formula, symmetry, system, lab value, method, remark, result
HgAg2GeSeS3, Cm, -, -, r2SCAN+rVV10, -, bulk modulus B0 49 GPa
W8Ta, I4/mmm, -, -, r2SCAN+rVV10, -, enthalpy of formation -0.05 eV per atom
Ca3Al2O6 (C3A), P21, -, -, an optimally tuned hybrid (PBE-based), -, calculated smallest vertical gap minus fundamental gap at the optimally tuned hybrid level 0.08 eV; tuned short-range Fock exchange fraction α 33.8 %; quadratic spread of the Wannier function used to tune the functional 1.00 Å²
PdSe (palladium monoselenide), P42/m, (110) surface, -, r2SCAN+rVV10, -, surface energy per unit area 0.93 J m⁻²
Pt9Ga3B4, P-62c, (21-31) surface, -, r2SCAN meta-GGA, -, surface energy per unit area 1.58 J m⁻²
SnAu2HgSeS3, Cm, -, -, r2SCAN+rVV10, -, average volume per atom 24.7 Å³ per atom
CrB-type tantalum monoboride, -, -, -, RPBE, −0.89 eV on another face, RPBE adsorption energy of H -0.43 eV
IrSb, P63/mmc, -, -, r2SCAN+rVV10, -, {0001} Wulff area fraction 0.0 %
chalcopyrite LiInTe2, I-42d, -, band gap 1.46 eV (chalcopyrite), HSE06 hybrid DFT, -, calculated bandgap energy 2.24 eV
monoclinic Cu2SiS3, Cc, B atom occupying a Si lattice site, -, "the study of a defect (r2SCAN, against HSE06's band edges)", -, mid-gap defect formation energy in the most favourable chemical-potential limit 0.44 eV
KCuPdS5, P21/m, -, -, "the study of doping limits (r2SCAN+rVV10, against HSE06's band edges)", -, p-type Fermi level limit above Ev 0.01 eV; n-type doping limit below the CBM 0.72 eV
MnHg4Te4S, I-4, -, -, r2SCAN+rVV10, -, G-modulus 13 GPa; Young's modulus E 36 GPa